Relaxed structures from a DFT study of interstitial He at the Si core of the basal 90° Shockley partial in SiC (P63mc)

They can include metastable forms and reference structures, such as a clean host or a free molecule. Learned potentials proposed many of the starting structures, and made any amorphous part.

The defect in the dipole's cell (C448HeSi448, charge -2), relaxed in r2SCAN:
897
Lattice="19.5304 -20.1947 -1.4829 17.7455 20.1947 1.5496 0 0 12.3107" pbc="T T T"
C 7.014 -2.982 -0.082
Si 5.336 -2.255 -0.098
C 19.113 -17.97 -0.008
Si 20.905 -17.346 -0.018
C 20.989 -15.451 0.001
C 15.695 -15.424 0.012
Si 17.464 -14.804 0.01
Si 22.779 -14.825 0.003
C 17.502 -12.908 0.023
C 22.817 -12.92 0.024
Si 15.736 -12.28 0.027
Si 21.043 -12.285 0.025
Si 26.39 -12.309 0.044
C 10.428 -10.421 0.029
C 15.736 -10.398 0.039
C 21.052 -10.39 0.039
C 26.4 -10.393 0.048
Si 13.961 -9.784 0.039
Si 19.272 -9.76 0.041
Si 24.62 -9.741 0.044
C 8.647 -7.957 0.006
Si 10.419 -7.363 0.039
C 31.823 -5.317 0.044
Si 6.936 -4.857 -0.031
C 33.752 -2.812 0.022
C 28.176 -2.586 0.038
Si 31.979 -2.141 0.023
C 13.939 -7.903 0.052
C 19.248 -7.864 0.054
C 24.616 -7.826 0.052
C 29.978 -7.825 0.055
Si 15.694 -7.261 0.058
Si 21.02 -7.228 0.055
Si 26.402 -7.164 0.054
C 10.411 -5.512 0.061
C 15.64 -5.377 0.077
C 20.962 -5.339 0.067
C 26.386 -5.249 0.06
Si 12.137 -4.823 0.081
Si 17.388 -4.728 0.076
Si 22.734 -4.686 0.067
Si 28.185 -4.552 0.051
C 12.081 -2.936 0.125
C 17.268 -2.836 0.092
C 22.606 -2.798 0.077
Si 15.476 -2.22 0.109
Si 20.785 -2.184 0.081
Si 26.208 -2.051 0.075
C 15.244 -0.334 0.134
C 20.549 -0.303 0.087
C 25.782 -0.222 0.121
Si 18.756 0.321 0.095
Si 24.022 0.359 0.092
Si 10.319 -2.41 0.153
Si 13.422 0.278 0.187
C 9.895 -0.576 0.45
C 8.309 -0.56 1.102
Si 7.891 -2.394 1.443
C 2.939 -0.319 1.428
Si 4.762 0.292 1.375
C 4.942 2.184 1.438
Si 6.779 2.769 1.441
Si 18.248 -17.334 1.534
C 23.661 -15.47 1.537
C 18.334 -15.441 1.546
Si 20.112 -14.812 1.544
Si 7.767 -7.357 1.539
C 7.78 -5.499 1.522
C 4.442 -2.878 1.454
Si 2.719 -2.215 1.462
C 34.901 -0.291 1.542
C 29.667 -0.184 1.503
Si 36.693 0.332 1.533
Si 31.427 0.381 1.533
C 6.822 4.678 1.495
Si 10.431 10.444 1.544
C 15.803 12.308 1.536
C 21.101 12.28 1.536
Si 17.587 12.931 1.533
Si 22.873 12.882 1.537
Si 12.246 12.98 1.535
C 17.651 14.823 1.516
C 22.911 14.76 1.515
Si 14.106 15.489 1.52
Si 19.439 15.45 1.509
C 19.563 17.348 1.481
Si 17.819 17.995 1.49
Si 14.833 -14.782 1.553
C 14.859 -12.895 1.564
C 20.154 -12.913 1.561
C 25.49 -12.943 1.576
Si 13.09 -12.28 1.566
Si 18.383 -12.284 1.564
Si 23.714 -12.291 1.568
C 13.088 -10.41 1.575
C 18.389 -10.394 1.577
C 23.726 -10.386 1.579
Si 11.312 -9.814 1.571
Si 16.612 -9.767 1.58
Si 21.942 -9.751 1.58
Si 27.292 -9.739 1.589
C 11.3 -7.95 1.578
C 16.586 -7.877 1.594
C 21.927 -7.849 1.592
C 27.298 -7.814 1.592
Si 13.052 -7.303 1.592
Si 18.349 -7.243 1.596
Si 23.707 -7.202 1.593
Si 29.082 -7.159 1.591
C 13.016 -5.427 1.615
C 18.289 -5.356 1.611
C 23.662 -5.308 1.602
C 29.099 -5.23 1.585
Si 9.542 -4.922 1.601
Si 14.749 -4.755 1.62
Si 20.049 -4.711 1.609
Si 25.445 -4.632 1.601
Si 30.931 -4.65 1.579
C 14.646 -2.861 1.647
C 19.922 -2.821 1.62
C 31.013 -2.757 1.566
C 25.34 -2.744 1.612
Si 18.119 -2.201 1.629
Si 34.68 -2.183 1.556
Si 23.479 -2.147 1.615
Si 29.215 -2.022 1.56
C 17.902 -0.317 1.639
C 23.178 -0.278 1.629
Si 21.4 0.335 1.624
C 10.507 2.085 1.645
C 15.93 2.202 1.634
C 21.238 2.23 1.61
C 31.597 2.276 1.552
C 26.428 2.382 1.599
Si 12.301 2.77 1.639
Si 17.696 2.836 1.618
Si 22.986 2.868 1.603
Si 33.362 2.878 1.551
Si 28.165 3.003 1.562
C 12.235 4.673 1.598
C 17.61 4.726 1.595
C 22.917 4.758 1.588
C 28.179 4.864 1.567
Si 8.627 5.291 1.559
Si 14.019 5.332 1.594
Si 19.379 5.362 1.589
Si 24.667 5.417 1.584
Si 29.947 5.44 1.567
C 8.637 7.222 1.553
C 13.991 7.24 1.573
C 19.338 7.257 1.573
C 24.642 7.294 1.575
C 29.955 7.316 1.575
Si 12.205 7.867 1.566
Si 17.559 7.878 1.571
Si 22.871 7.886 1.572
Si 28.179 7.91 1.575
C 12.208 9.779 1.551
C 17.551 9.77 1.555
C 22.856 9.762 1.56
Si 15.778 10.408 1.551
Si 21.09 10.392 1.554
Si 26.397 10.372 1.567
C 9.557 -3.09 1.664
Si 12.864 -2.262 1.673
Si 16.097 0.308 1.662
Si 26.644 0.511 1.676
C 12.571 -0.378 1.754
Si 10.703 0.184 1.887
Si 7.493 0.206 2.751
C 5.623 -0.361 2.884
Si 6.936 -4.857 3.047
C 7.014 -2.982 2.995
Si 5.336 -2.255 2.98
Si 2.079 0.321 2.978
Si 28.803 0.532 3.026
C 7.686 2.105 2.97
C 2.248 2.213 2.998
Si 4.059 2.827 2.986
Si 5.932 5.336 3.036
Si 22.073 15.419 3.046
C 16.908 17.362 3.034
C 19.113 -17.97 3.069
Si 20.905 -17.345 3.06
C 20.989 -15.451 3.079
C 15.695 -15.424 3.089
Si 17.464 -14.804 3.088
Si 22.779 -14.825 3.08
C 17.502 -12.908 3.101
C 22.817 -12.92 3.102
Si 15.736 -12.28 3.104
Si 21.043 -12.285 3.102
Si 26.39 -12.309 3.122
C 10.428 -10.421 3.107
C 15.736 -10.398 3.116
C 21.052 -10.39 3.116
C 26.4 -10.393 3.125
Si 13.961 -9.784 3.117
Si 19.272 -9.76 3.119
Si 24.62 -9.741 3.121
C 8.647 -7.957 3.084
C 13.939 -7.903 3.13
C 19.248 -7.864 3.132
C 24.616 -7.826 3.13
C 29.978 -7.825 3.128
Si 10.419 -7.363 3.116
Si 15.694 -7.261 3.135
Si 21.02 -7.228 3.132
Si 26.402 -7.164 3.131
C 10.411 -5.512 3.138
C 20.962 -5.339 3.144
C 31.823 -5.317 3.117
C 26.385 -5.249 3.135
Si 22.733 -4.686 3.143
Si 28.184 -4.552 3.117
C 33.752 -2.812 3.098
C 28.176 -2.586 3.109
Si 26.208 -2.051 3.149
Si 31.979 -2.142 3.098
C 32.268 -0.261 3.075
Si 34.048 0.347 3.08
C 34.216 2.24 3.088
C 23.856 2.257 3.144
C 29.011 2.399 3.092
Si 9.544 2.694 3.137
Si 20.352 2.848 3.147
Si 25.573 2.948 3.137
Si 30.764 2.932 3.093
C 9.528 4.628 3.116
C 14.932 4.71 3.138
C 20.271 4.737 3.13
C 25.544 4.822 3.123
C 30.817 4.815 3.103
Si 11.32 5.299 3.128
Si 16.708 5.353 3.131
Si 22.032 5.375 3.125
Si 27.302 5.452 3.11
C 11.311 7.222 3.107
C 16.67 7.252 3.112
C 21.994 7.265 3.112
C 27.294 7.32 3.113
Si 9.531 7.87 3.093
Si 14.885 7.873 3.109
Si 20.221 7.879 3.11
Si 25.52 7.901 3.112
C 9.538 9.79 3.082
C 14.883 9.772 3.093
C 20.208 9.765 3.095
C 25.511 9.767 3.106
Si 13.107 10.419 3.088
Si 18.44 10.402 3.091
Si 23.739 10.379 3.097
C 13.131 12.328 3.075
C 18.46 12.298 3.074
C 23.74 12.255 3.08
Si 14.923 12.946 3.073
Si 20.236 12.916 3.071
C 14.985 14.839 3.059
C 20.293 14.805 3.052
Si 16.784 15.466 3.053
C 15.64 -5.377 3.154
Si 12.137 -4.823 3.158
Si 17.388 -4.728 3.153
C 12.081 -2.936 3.203
C 17.268 -2.836 3.169
C 22.606 -2.798 3.152
Si 10.319 -2.41 3.231
Si 15.476 -2.22 3.186
Si 20.785 -2.184 3.157
C 15.244 -0.334 3.212
C 20.549 -0.303 3.164
C 25.782 -0.222 3.198
Si 18.756 0.321 3.173
Si 24.022 0.359 3.17
C 13.24 2.171 3.19
C 18.595 2.215 3.158
Si 15.015 2.818 3.169
Si 13.422 0.278 3.264
C 9.895 -0.576 3.527
C 8.309 -0.56 4.18
C 4.442 -2.878 4.532
Si 7.891 -2.394 4.52
Si 2.719 -2.215 4.54
C 2.939 -0.319 4.506
Si 4.762 0.292 4.452
C 4.942 2.184 4.516
Si 6.779 2.769 4.519
Si 18.248 -17.334 4.611
C 23.661 -15.47 4.615
C 18.334 -15.441 4.624
Si 14.832 -14.783 4.631
Si 20.112 -14.812 4.622
C 14.859 -12.896 4.641
C 20.154 -12.913 4.638
Si 13.09 -12.28 4.643
Si 18.383 -12.284 4.642
Si 23.714 -12.291 4.645
Si 11.312 -9.814 4.649
Si 7.767 -7.357 4.617
C 7.78 -5.499 4.6
C 29.108 -5.24 4.646
C 31.017 -2.757 4.64
Si 34.679 -2.183 4.633
Si 29.222 -2.015 4.629
C 34.9 -0.291 4.619
C 29.668 -0.179 4.576
Si 36.693 0.332 4.611
Si 31.427 0.383 4.61
C 31.598 2.276 4.629
Si 33.362 2.879 4.629
Si 28.166 3.002 4.639
C 6.822 4.678 4.573
C 28.179 4.863 4.645
Si 8.627 5.29 4.637
Si 29.947 5.44 4.644
C 8.637 7.222 4.631
Si 12.205 7.867 4.644
Si 17.559 7.878 4.648
Si 22.871 7.886 4.649
C 12.208 9.779 4.628
C 17.551 9.77 4.633
C 22.856 9.762 4.637
Si 10.431 10.444 4.62
Si 15.778 10.408 4.629
Si 21.09 10.392 4.631
Si 26.397 10.372 4.644
C 15.803 12.308 4.614
C 21.101 12.28 4.614
Si 17.587 12.931 4.611
Si 22.873 12.882 4.614
Si 12.246 12.98 4.611
C 17.651 14.823 4.594
C 22.911 14.76 4.593
Si 14.106 15.489 4.595
Si 19.439 15.45 4.586
C 19.563 17.348 4.559
Si 17.819 17.995 4.567
C 18.02 19.891 4.551
C 25.49 -12.943 4.654
C 13.088 -10.41 4.653
C 18.388 -10.395 4.655
C 23.726 -10.387 4.657
Si 16.612 -9.767 4.658
Si 21.942 -9.752 4.658
Si 27.292 -9.739 4.667
C 11.301 -7.95 4.656
C 16.585 -7.877 4.672
C 21.925 -7.85 4.669
C 27.299 -7.815 4.668
Si 13.052 -7.303 4.67
Si 18.349 -7.243 4.673
Si 23.705 -7.202 4.67
Si 29.084 -7.165 4.664
C 13.016 -5.427 4.693
C 18.288 -5.356 4.688
C 23.658 -5.309 4.678
Si 9.542 -4.922 4.679
Si 14.749 -4.755 4.698
Si 20.048 -4.712 4.685
Si 25.442 -4.635 4.677
Si 30.937 -4.65 4.652
C 9.557 -3.09 4.742
C 14.646 -2.861 4.725
C 19.921 -2.821 4.696
C 25.333 -2.745 4.683
Si 18.118 -2.201 4.707
Si 23.474 -2.147 4.691
C 17.902 -0.316 4.716
C 23.176 -0.278 4.706
Si 16.097 0.308 4.74
Si 21.398 0.336 4.701
C 10.507 2.085 4.723
C 15.93 2.202 4.711
C 21.237 2.23 4.688
C 26.427 2.382 4.676
Si 12.301 2.77 4.717
Si 17.696 2.836 4.695
Si 22.985 2.869 4.681
C 12.235 4.673 4.675
C 17.61 4.726 4.673
C 22.917 4.758 4.666
Si 14.02 5.332 4.672
Si 19.379 5.362 4.666
Si 24.667 5.417 4.661
C 13.991 7.24 4.651
C 19.338 7.257 4.651
C 24.642 7.294 4.652
C 29.955 7.316 4.653
Si 28.179 7.91 4.652
Si 12.865 -2.262 4.75
C 12.571 -0.378 4.832
Si 26.642 0.512 4.754
Si 10.703 0.184 4.965
Si 7.493 0.206 5.828
C 5.623 -0.361 5.962
C 7.686 2.105 6.048
C 19.113 -17.97 6.147
Si 20.905 -17.346 6.137
Si 6.936 -4.857 6.125
C 7.014 -2.982 6.073
Si 5.336 -2.255 6.058
Si 2.079 0.321 6.055
Si 28.801 0.527 6.105
C 2.248 2.213 6.075
Si 4.059 2.827 6.064
Si 5.932 5.336 6.114
Si 20.236 12.916 6.149
C 14.983 14.84 6.137
C 20.293 14.805 6.129
Si 22.073 15.419 6.123
Si 16.783 15.466 6.13
C 16.908 17.362 6.111
C 20.989 -15.451 6.157
C 15.695 -15.424 6.167
Si 17.464 -14.804 6.166
Si 22.778 -14.825 6.158
C 17.502 -12.908 6.179
C 22.817 -12.92 6.179
Si 15.736 -12.28 6.182
Si 21.042 -12.286 6.18
Si 26.39 -12.308 6.2
C 10.428 -10.421 6.185
C 15.736 -10.398 6.194
C 21.052 -10.391 6.193
C 26.4 -10.392 6.203
Si 13.961 -9.785 6.194
Si 19.271 -9.76 6.196
Si 24.619 -9.742 6.199
C 8.647 -7.957 6.162
C 13.939 -7.903 6.207
C 19.247 -7.864 6.209
C 24.614 -7.828 6.207
C 29.976 -7.821 6.208
Si 10.419 -7.363 6.194
Si 15.694 -7.262 6.213
Si 21.019 -7.229 6.21
Si 26.399 -7.164 6.207
C 10.411 -5.512 6.216
C 15.64 -5.377 6.232
C 20.958 -5.34 6.221
C 26.38 -5.253 6.207
C 31.821 -5.316 6.195
Si 12.137 -4.823 6.236
Si 17.388 -4.728 6.231
Si 22.727 -4.686 6.218
Si 28.205 -4.569 6.162
C 17.269 -2.836 6.247
C 22.602 -2.798 6.229
C 33.752 -2.812 6.175
C 28.197 -2.579 6.161
Si 20.783 -2.184 6.235
Si 31.979 -2.142 6.175
Si 26.189 -2.041 6.216
C 20.548 -0.303 6.242
C 32.267 -0.261 6.152
Si 34.048 0.347 6.158
Si 24.016 0.362 6.248
C 18.594 2.215 6.235
C 34.216 2.24 6.166
C 23.854 2.258 6.222
C 29.011 2.396 6.171
Si 9.544 2.694 6.214
Si 15.015 2.818 6.247
Si 20.352 2.849 6.225
Si 25.572 2.947 6.215
Si 30.764 2.931 6.171
C 9.528 4.628 6.194
C 14.932 4.71 6.215
C 20.271 4.737 6.208
C 25.544 4.822 6.201
C 30.816 4.814 6.181
Si 11.32 5.299 6.205
Si 16.708 5.353 6.208
Si 22.032 5.375 6.203
Si 27.302 5.451 6.187
C 11.311 7.222 6.185
C 16.67 7.252 6.19
C 21.994 7.265 6.19
C 27.294 7.32 6.19
Si 9.531 7.871 6.17
Si 14.885 7.874 6.187
Si 20.221 7.879 6.187
Si 25.52 7.901 6.19
C 9.538 9.792 6.159
C 14.883 9.772 6.17
C 20.208 9.765 6.173
C 25.511 9.767 6.183
Si 13.106 10.42 6.165
Si 18.44 10.402 6.169
Si 23.739 10.379 6.174
C 13.13 12.329 6.153
C 18.46 12.298 6.152
C 23.74 12.255 6.158
Si 14.922 12.947 6.15
C 12.081 -2.936 6.28
Si 10.319 -2.41 6.309
Si 15.476 -2.22 6.264
C 15.244 -0.334 6.29
C 25.775 -0.217 6.275
Si 13.422 0.278 6.342
Si 18.755 0.321 6.25
C 13.24 2.171 6.267
C 9.895 -0.576 6.605
C 8.309 -0.56 7.258
Si 4.762 0.292 7.53
C 4.442 -2.878 7.609
Si 7.891 -2.394 7.598
Si 2.718 -2.215 7.618
C 2.939 -0.319 7.583
C 4.942 2.184 7.593
Si 6.779 2.769 7.597
C 19.563 17.348 7.637
Si 17.818 17.995 7.645
C 18.02 19.891 7.629
Si 18.248 -17.334 7.689
C 23.661 -15.47 7.693
C 18.334 -15.441 7.701
Si 14.832 -14.782 7.709
Si 20.112 -14.812 7.699
C 14.859 -12.896 7.719
C 20.154 -12.913 7.716
C 25.49 -12.943 7.732
Si 13.09 -12.28 7.721
Si 18.383 -12.284 7.72
Si 23.714 -12.291 7.723
C 13.088 -10.41 7.73
C 18.388 -10.395 7.733
C 23.725 -10.387 7.735
Si 11.312 -9.814 7.726
Si 16.612 -9.767 7.735
Si 21.941 -9.754 7.735
Si 27.292 -9.736 7.745
C 11.301 -7.95 7.734
C 16.585 -7.877 7.749
C 21.922 -7.853 7.747
C 27.297 -7.811 7.747
Si 7.767 -7.357 7.694
Si 13.052 -7.303 7.748
Si 23.701 -7.21 7.748
Si 29.082 -7.155 7.746
C 7.78 -5.499 7.678
C 29.1 -5.227 7.74
Si 30.932 -4.65 7.734
He 27.238 -3.665 7.738
C 31.021 -2.758 7.721
Si 34.678 -2.183 7.711
Si 29.23 -2.02 7.715
C 34.9 -0.291 7.697
C 29.667 -0.182 7.659
Si 36.692 0.332 7.688
Si 31.427 0.382 7.689
C 31.597 2.276 7.707
Si 33.362 2.878 7.707
Si 28.166 3 7.717
C 6.822 4.678 7.651
C 22.917 4.759 7.744
C 28.179 4.862 7.723
Si 8.627 5.291 7.715
Si 14.019 5.333 7.749
Si 19.379 5.362 7.744
Si 24.667 5.417 7.739
Si 29.947 5.439 7.722
C 8.637 7.222 7.708
C 13.991 7.24 7.728
C 19.338 7.257 7.728
C 24.642 7.294 7.73
C 29.955 7.315 7.73
Si 12.204 7.868 7.722
Si 17.559 7.878 7.726
Si 22.871 7.886 7.727
Si 28.179 7.91 7.73
C 12.207 9.78 7.706
C 17.551 9.77 7.71
C 22.856 9.762 7.715
Si 10.43 10.446 7.698
Si 15.777 10.408 7.707
Si 21.09 10.392 7.709
Si 26.397 10.371 7.722
C 15.803 12.309 7.692
C 21.101 12.28 7.692
Si 17.586 12.931 7.688
Si 22.873 12.882 7.692
Si 12.244 12.981 7.689
C 17.65 14.823 7.672
C 22.911 14.76 7.67
Si 14.105 15.489 7.673
Si 19.439 15.45 7.664
Si 18.349 -7.243 7.751
C 13.016 -5.427 7.771
C 18.288 -5.356 7.766
C 23.642 -5.318 7.757
Si 9.542 -4.922 7.756
Si 14.749 -4.755 7.776
Si 20.048 -4.712 7.764
Si 25.405 -4.648 7.756
C 9.557 -3.09 7.819
C 14.646 -2.861 7.802
C 19.922 -2.821 7.775
C 25.307 -2.737 7.767
Si 12.865 -2.262 7.828
Si 18.119 -2.201 7.785
Si 23.466 -2.141 7.771
C 17.902 -0.316 7.794
C 23.171 -0.274 7.784
Si 16.097 0.308 7.817
Si 21.396 0.337 7.78
Si 26.641 0.509 7.831
C 10.507 2.085 7.8
C 15.93 2.202 7.789
C 21.236 2.231 7.765
C 26.427 2.381 7.754
Si 12.301 2.77 7.795
Si 17.696 2.836 7.773
Si 22.985 2.869 7.759
C 12.235 4.673 7.753
C 17.61 4.726 7.75
C 12.571 -0.378 7.909
Si 10.703 0.184 8.043
Si 7.493 0.206 8.906
C 5.623 -0.361 9.039
Si 5.336 -2.255 9.135
Si 2.079 0.321 9.133
C 7.686 2.105 9.125
Si 4.059 2.827 9.141
C 19.113 -17.97 9.224
Si 20.905 -17.345 9.215
C 20.989 -15.451 9.234
C 15.695 -15.424 9.245
Si 17.464 -14.804 9.243
Si 22.779 -14.825 9.236
C 8.647 -7.957 9.239
Si 6.936 -4.857 9.202
C 7.014 -2.982 9.15
C 32.267 -0.261 9.232
Si 34.048 0.347 9.236
Si 28.801 0.527 9.188
C 2.248 2.213 9.153
C 34.216 2.24 9.243
C 29.011 2.396 9.249
Si 30.764 2.931 9.249
Si 5.932 5.336 9.191
Si 9.531 7.872 9.248
C 9.538 9.793 9.237
C 14.883 9.772 9.248
Si 13.106 10.42 9.243
Si 18.44 10.402 9.246
C 13.129 12.33 9.231
C 18.46 12.298 9.23
C 23.74 12.255 9.235
Si 14.922 12.947 9.228
Si 20.236 12.916 9.227
C 14.983 14.84 9.215
C 20.293 14.805 9.207
Si 22.073 15.419 9.201
Si 16.783 15.466 9.208
C 16.907 17.362 9.189
C 17.502 -12.908 9.256
C 22.817 -12.92 9.257
Si 15.736 -12.28 9.26
Si 21.042 -12.286 9.258
Si 26.39 -12.308 9.277
C 10.428 -10.421 9.262
C 15.736 -10.398 9.271
C 21.052 -10.391 9.272
C 26.4 -10.392 9.281
Si 13.961 -9.784 9.272
Si 19.271 -9.76 9.274
Si 24.62 -9.741 9.277
C 13.939 -7.903 9.285
C 19.247 -7.864 9.287
C 24.614 -7.828 9.285
C 29.975 -7.821 9.287
Si 10.419 -7.363 9.272
Si 15.694 -7.262 9.291
Si 21.019 -7.229 9.288
Si 26.4 -7.163 9.289
C 10.411 -5.512 9.294
C 15.64 -5.377 9.31
C 20.958 -5.34 9.301
C 26.381 -5.251 9.298
C 31.821 -5.316 9.276
Si 12.137 -4.823 9.313
Si 17.388 -4.728 9.309
Si 22.727 -4.686 9.302
Si 28.206 -4.568 9.317
C 17.269 -2.836 9.325
C 22.602 -2.798 9.311
C 33.752 -2.812 9.255
C 28.198 -2.578 9.298
Si 15.476 -2.22 9.342
Si 20.783 -2.184 9.315
Si 31.979 -2.141 9.256
Si 26.192 -2.042 9.318
C 20.548 -0.303 9.32
Si 18.755 0.321 9.329
Si 24.017 0.362 9.325
C 13.24 2.171 9.345
C 18.595 2.215 9.313
C 23.854 2.258 9.299
Si 9.544 2.694 9.292
Si 15.015 2.818 9.325
Si 20.352 2.849 9.303
Si 25.572 2.947 9.292
C 9.528 4.628 9.271
C 14.932 4.71 9.293
C 20.271 4.737 9.286
C 25.544 4.822 9.279
C 30.817 4.814 9.259
Si 11.32 5.299 9.283
Si 16.708 5.353 9.286
Si 22.032 5.375 9.281
Si 27.302 5.451 9.265
C 11.31 7.222 9.262
C 16.67 7.252 9.268
C 21.994 7.265 9.268
C 27.294 7.32 9.268
Si 14.885 7.874 9.265
Si 20.221 7.879 9.265
Si 25.52 7.901 9.268
C 20.208 9.765 9.25
C 25.511 9.767 9.261
Si 23.739 10.379 9.252
C 12.081 -2.936 9.358
Si 10.319 -2.41 9.386
C 15.244 -0.334 9.367
C 25.776 -0.217 9.355
Si 13.422 0.278 9.42
C 9.895 -0.576 9.682
C 8.309 -0.56 10.335
Si 4.762 0.292 10.608
C 4.442 -2.878 10.687
Si 7.891 -2.394 10.676
Si 2.719 -2.215 10.695
C 2.939 -0.319 10.661
C 29.671 -0.178 10.742
C 4.942 2.184 10.671
Si 6.779 2.769 10.674
C 6.822 4.678 10.728
C 17.65 14.823 10.749
C 22.911 14.76 10.748
Si 19.439 15.451 10.742
C 19.563 17.348 10.714
Si 17.818 17.995 10.723
C 18.02 19.891 10.706
Si 18.249 -17.334 10.767
C 23.661 -15.47 10.77
C 18.334 -15.441 10.779
Si 14.833 -14.782 10.786
Si 20.112 -14.812 10.777
C 14.859 -12.895 10.797
C 20.154 -12.913 10.794
C 25.49 -12.943 10.809
Si 13.09 -12.28 10.799
Si 18.383 -12.284 10.797
Si 23.714 -12.291 10.801
C 13.088 -10.409 10.808
C 18.388 -10.395 10.811
C 23.726 -10.387 10.813
Si 11.312 -9.814 10.804
Si 16.612 -9.767 10.813
Si 21.942 -9.752 10.813
Si 27.292 -9.738 10.823
C 11.3 -7.95 10.811
C 16.585 -7.877 10.827
C 21.926 -7.85 10.825
C 27.299 -7.814 10.826
Si 7.767 -7.357 10.772
Si 13.052 -7.303 10.825
Si 18.349 -7.243 10.829
Si 23.706 -7.202 10.826
Si 29.084 -7.165 10.828
C 7.78 -5.499 10.755
C 13.016 -5.427 10.848
C 18.288 -5.356 10.844
C 23.659 -5.308 10.836
C 29.108 -5.239 10.835
Si 9.542 -4.922 10.834
Si 20.048 -4.712 10.843
Si 25.443 -4.634 10.836
Si 30.937 -4.65 10.817
C 31.017 -2.757 10.802
Si 34.679 -2.183 10.789
Si 23.475 -2.147 10.85
Si 29.223 -2.013 10.803
C 34.9 -0.291 10.775
Si 36.693 0.332 10.766
Si 31.428 0.383 10.768
C 21.237 2.23 10.843
C 31.598 2.277 10.785
C 26.428 2.382 10.832
Si 22.986 2.869 10.837
Si 33.362 2.879 10.785
Si 28.166 3.002 10.795
C 12.235 4.673 10.831
C 17.61 4.726 10.828
C 22.917 4.758 10.822
C 28.18 4.863 10.8
Si 8.627 5.291 10.792
Si 14.019 5.333 10.827
Si 19.379 5.362 10.822
Si 24.667 5.417 10.817
Si 29.947 5.44 10.8
C 8.637 7.222 10.786
C 13.991 7.24 10.806
C 19.337 7.257 10.806
C 24.642 7.294 10.808
C 29.955 7.316 10.808
Si 12.204 7.868 10.799
Si 17.559 7.878 10.804
Si 22.871 7.886 10.805
Si 28.179 7.91 10.808
C 12.207 9.78 10.784
C 17.551 9.77 10.788
C 22.856 9.762 10.793
Si 10.43 10.446 10.776
Si 15.777 10.408 10.784
Si 21.09 10.392 10.787
Si 26.397 10.372 10.8
C 15.803 12.309 10.769
C 21.101 12.28 10.769
Si 17.586 12.931 10.766
Si 22.873 12.882 10.77
Si 12.244 12.981 10.768
Si 14.105 15.489 10.752
Si 14.749 -4.755 10.853
C 9.557 -3.09 10.897
C 14.646 -2.861 10.88
C 19.921 -2.821 10.854
C 25.334 -2.744 10.851
Si 12.865 -2.262 10.906
Si 18.118 -2.201 10.863
C 17.902 -0.316 10.872
C 23.176 -0.278 10.862
Si 16.097 0.308 10.895
Si 21.398 0.336 10.858
Si 26.644 0.511 10.908
C 10.507 2.085 10.878
C 15.93 2.202 10.867
Si 12.301 2.77 10.872
Si 17.696 2.836 10.851
C 12.571 -0.378 10.987
Si 10.703 0.184 11.12
Si 7.493 0.206 11.984
C 5.623 -0.361 12.117
Si 2.079 0.321 12.211
C 7.686 2.105 12.203
C 2.248 2.213 12.231
Si 4.059 2.827 12.219
C 32.269 -0.261 12.309
Si 34.049 0.347 12.314
Si 28.803 0.532 12.264
C 34.217 2.24 12.321
C 29.011 2.399 12.327
Si 30.764 2.932 12.326
C 9.528 4.628 12.349
C 30.817 4.815 12.337
Si 5.932 5.336 12.269
Si 27.302 5.452 12.342
C 11.311 7.222 12.34
C 16.67 7.252 12.345
C 21.994 7.265 12.345
C 27.294 7.32 12.345
Si 9.531 7.871 12.326
Si 14.885 7.874 12.342
Si 20.221 7.879 12.343
Si 25.52 7.901 12.345
C 9.538 9.792 12.315
C 14.883 9.772 12.326
C 20.208 9.765 12.328
C 25.511 9.767 12.339
Si 13.106 10.42 12.321
Si 18.44 10.402 12.324
Si 23.739 10.379 12.33
C 13.13 12.329 12.309
C 18.46 12.298 12.307
C 23.74 12.255 12.313
Si 14.922 12.947 12.306
Si 20.236 12.916 12.304
C 14.983 14.84 12.293
C 20.293 14.805 12.284
Si 22.073 15.419 12.279
Si 16.783 15.466 12.286
C 16.908 17.362 12.267
C 13.24 2.171 12.423
C 18.595 2.215 12.391
C 23.856 2.257 12.377
Si 9.544 2.694 12.37
Si 15.015 2.818 12.402
Si 20.353 2.848 12.381
Si 25.573 2.947 12.37
C 14.932 4.71 12.371
C 20.271 4.737 12.363
C 25.544 4.822 12.356
Si 11.32 5.299 12.361
Si 16.708 5.353 12.364
Si 22.032 5.375 12.359
C 18.02 19.891 13.784
